Simulation summary

compound, system, theory, remark, result
zero-bias MIM junction of FE Hf0.5Zr0.5O2(001) (Pca2_1) with Mo(110) on both sides, "8 cation planes thick, ordered alloy, bcc Mo strained to fit the film, abrupt single-domain model, polarization counted from cubic fluorite, with Sr in place of all the outermost cations and 1 O removed for each outermost cation at its top interface, polarized away from the top interface", r²SCAN+rVV10, not checked against measurements, zero-field surface-normal polarization of the local structure at mid-thickness (cubic fluorite taken as P = 0) 47.1 μC cm⁻²; electric displacement at the centre of the film 45.2 μC cm⁻²; out-of-plane strain εzz in the middle of the film (vs. bulk at the same in-plane lattice constants) 0.2 %; bulk value of the average out-of-plane cation–anion polar shift 0.29 Å
short-circuited TiN(111)/Pca2_1-Hf0.5Zr0.5O2(001)/TiN(111) heterostructure with each electrode terminated by its N plane, "8 cation planes thick, ordered alloy, rock-salt TiN strained to fit the film, abrupt single-domain model, polarization counted from cubic fluorite, with 1/2 O added and 1/2 H added for each outermost cation at its top interface, polarized away from the top interface", r²SCAN+rVV10, not checked against measurements; an electrode reconstructed, zero-field surface-normal polarization of the local structure at mid-thickness (cubic fluorite taken as P = 0) 63.8 μC cm⁻²; electric displacement at the centre of the film 66.7 μC cm⁻²; out-of-plane strain εzz in the middle of the film (vs. bulk at the same in-plane lattice constants) -0.6 %
short-circuited RuO2(100)/Pca2_1-Hf0.5Zr0.5O2(001)/RuO2(100) heterostructure with each electrode terminated by its O plane, "8 cation planes thick, ordered alloy, rutile RuO2 strained to fit the film, abrupt single-domain model, polarization counted from cubic fluorite, with 1 O removed for each outermost cation at its top interface, polarized away from the top interface", r²SCAN+rVV10, not checked against measurements; an electrode reconstructed, zero-field surface-normal polarization of the local structure at mid-thickness (cubic fluorite taken as P = 0) 51.2 μC cm⁻²; out-of-plane strain εzz in the middle of the film (vs. bulk at the same in-plane lattice constants) 0.1 %
short-circuited IrO2(100)/Pca2_1-Hf0.5Zr0.5O2(001)/IrO2(100) heterostructure with each electrode terminated by its O plane, "8 cation planes thick, ordered alloy, rutile IrO2 strained to fit the film, abrupt single-domain model, polarization counted from cubic fluorite, with 1/2 N added for each outermost cation at its top interface, polarized toward the top interface", r²SCAN+rVV10, not checked against measurements, zero-field surface-normal polarization of the local structure at mid-thickness (cubic fluorite taken as P = 0) 46.8 μC cm⁻²; electric displacement at the centre of the film 44.7 μC cm⁻²; out-of-plane strain εzz in the middle of the film (vs. bulk at the same in-plane lattice constants) 0.0 %; bulk value of the average out-of-plane cation–anion polar shift 0.29 Å
Mo(110)/wz-Al0.67Sc0.33N(0001)/Mo(110) heterostructure under short-circuit conditions, "8 cation planes thick, ordered alloy with zigzag chains of the rarer cation, bcc Mo strained to fit the film, abrupt single-domain model, with 1 N removed and 1 O added for each outermost cation at its top interface, polarized away from the top interface", r²SCAN+rVV10, not checked against measurements, "polarisation perpendicular to the film for its central atomic structure at E = 0, relative to the h-BN-like layered phase 109.9 μC cm⁻²; electric displacement at the centre of the film 111.3 μC cm⁻²; out-of-plane strain εzz in the middle of the film (vs. bulk at the same in-plane lattice constants) 0.3 %; bulk value of the average out-of-plane cation–anion polar shift 0.50 Å"